Formula  Space group  Functional  Remark  E_f [eV atom⁻¹]  measured
tetragonal potassium hexabromotellurate(IV)  -  DFT-r2SCAN  -  -1.28  -
orthorhombic ZnSnN2  Pna21  DFT-PBEsol  -  -0.07  -
trigonal Ga2InN3  P3m1, No. 156  PET-OMat-S (machine-learned potential)  -  -0.27  -
B4N3P  Pmm2  DFT (LDA)  -  -0.65  -
cubic barium metatitanate  Pm-3m, No. 221  DFT-PBEsol  -  -3.26  BaTiO3 (P4mm): formation enthalpy -1659.8 kJ/mol (298 K)
rhombohedral B4Cd3Ni3O12  R3, No. 146  PBE+U  -  -1.98  -
rhombohedral Al2InN5Sc2  R-3m, No. 166  MACE-MPA-0 (machine-learned potential)  -  -1.13  -
hexagonal Br3IMg2  P-6m2, No. 187  DFT (LDA)  -  -1.46  -
zinc-blende cadmium(II) telluride  -  MACE-MPA-0 (machine-learned potential)  -  -0.49  formation enthalpy -100 kJ/mol (zincblende)
orthorhombic Ag8Rb2Se3Te3  Pmm2, No. 25  MACE-MPA-0 (machine-learned potential)  -  -0.33  -
orthorhombic IrO8Ru3  Cmmm, No. 65  MACE-MPA-0 (machine-learned potential)  -  -1.12  -
SnSi5C6  P3m1  DFT-PBEsol  doubtful: it includes the strain energy of another functional's geometry  0.01  -